We ran r²SCAN+rVV10 on r²SCAN geometries on cleavage along a (10-10) plane doped with O at N sites in TaN [P-6m2] (WC prototype, O coverage 2.95 nm⁻², i.e. 1 O per 4 primitive in-plane cells, charge-neutral supercell, cut through an interplanar gap of 1.70 Å, one face N-terminated and the other Ta-terminated) (remark: not checked against measurements; r2SCAN probably overstates the clean faces' magnetism) and found that its change in unrelaxed cleavage energy per O atom with respect to the pristine crystal is -2.95 eV, its peak cohesive stress in unrelaxed cleavage, approximated by the stress at r2SCAN's peak-stress opening is 59.3 GPa and its peak traction change Δσ_max/σ_max,0 relative to the pure crystal (estimated at the r²SCAN peak opening) is -8.7 %.